Calculated properties

Formula & Case & Theory & Mo-C separation at the saddle point for the dissociating bond [Å] & TS imaginary mode frequency with a frozen slab (absolute value) [cm^-1] & net adsorbate charge at the transition state from Bader analysis [e] & ZPE correction to the forward barrier [eV] \\
\hline
reaction MoH2Cp2* → MoH2(Cp)* + (Cp)* on Mo(110) precovered with 6.8 O per nm² & surface cell area 1.75 nm² & rev-vdW-DF2 & 2.86 & 71 & -1.32 & -0.05 \\